| crystal | case | method | remark | sum of Al atomic spin populations [electrons] | sum of C atomic spin populations [electrons] | sum of O atomic spin populations [electrons] |
|---|---|---|---|---|---|---|
| corundum (Al2O3) | carbon–oxygen defect pair (C_Al–O_i), q = 0, S = 1/2, approximately C1 symmetry | PBEsol on HSE06 geometries | this charge is never the stable one | 0.00 | 0.06 | 0.94 |